| Formula | Space group | Case | Theory | Remark | Highest zone-center phonon frequency [cm⁻¹] |
|---|---|---|---|---|---|
| BCNa | P6̄m2 | - | PET-OMAD-S (machine-learned potential) | without LO-TO splitting | 938 |
| Cu₂Se₂SiTe₂Zn | Fmm2 | +2% [001] uniaxial strain | r2SCAN | without LO-TO splitting | 371 |
| Al₃MgZn₂ | Cmmm | using the MgZn₂Ga₃ cell parameters | HSE06 | without LO-TO splitting | 292 |
| Hf₃S₂ | I4/mmm | - | r²SCAN+D3(BJ) | without LO-TO splitting | 311 |
| Al₂GaGeLa₂ | P6̄m2 | +1% biaxial strain parallel to (0001) | PBEsol | without LO-TO splitting | 333 |
| CrF₆Mg | R3̄ | - | HSE06 | without LO-TO splitting | 679 |
| CGe₃ | P3̄m1 | - | HSE12s | without LO-TO splitting | 675 |
| LaNRh₂Si₂ | I4/mmm | +4.5% biaxial strain parallel to (100) | r2SCAN | without LO-TO splitting | 793 |